SnInCu (11-20) in R-3m, No. 166, 6.7 Å film
functional: DFT (PBEsol)
density of states within about 0.2 eV of the Fermi energy: 0.515 states/eV per atom

Nb2Se, (100) film, about 14 Å thick, with Ta for the outermost Nb
functional: DFT (r2SCAN)
density of states within about 0.2 eV of the Fermi energy: 0.451 states/eV per atom

Mo2CSi in P-6m2, (11-20) surface, 8.9 Å film
functional: MS-B86bl
density of states within about 0.2 eV of the Fermi energy: 0.504 states/eV per atom

In3Mg2 in R-3m, No. 166
functional: EV93
density of states within about 0.2 eV of the Fermi energy: 0.406 states/eV per atom

MgAuIn, (110) film, about 9 Å thick, with Hg for the outermost Au
functional: WC
density of states within about 0.2 eV of the Fermi energy: 0.469 states/eV per atom

MoRu4Al3 in I4/mmm, (100) surface, 8.5 Å film
functional: hybrid DFT (HSE06)
density of states within about 0.2 eV of the Fermi energy: 0.464 states/eV per atom

tetragonal MoFeSr2O6 (100) in I4/m, No. 87, 11.0 Å film
functional: DFT (r2SCAN)
remark: doubtful
density of states within about 0.2 eV of the Fermi energy: 0.127 states/eV per atom
spin polarisation near the Fermi level: -100 %
largest local magnetic moment (spin contribution): 3.657 μ_B

BaCaSb in P4/nmm, (100) surface, 7.4 Å film
functional: DFT (LDA)
density of states within about 0.2 eV of the Fermi energy: 1.215 states/eV per atom

AlZr3N (110) in Cmcm, No. 63, 9.6 Å film
functional: DFT (r2SCAN)
density of states within about 0.2 eV of the Fermi energy: 0.799 states/eV per atom

Ga5NiSc6 (010) in Cmmm, No. 65, 13.9 Å film
functional: DFT (LDA)
density of states within about 0.2 eV of the Fermi energy: 0.688 states/eV per atom

ZnNiRuSc (110) in F-43m, No. 216, 4.3 Å film
functional: DFT (r2SCAN)
density of states within about 0.2 eV of the Fermi energy: 0.963 states/eV per atom

TiCr2, (10-10) film, about 8 Å thick
functional: DFT (r2SCAN)
density of states within about 0.2 eV of the Fermi energy: 1.056 states/eV per atom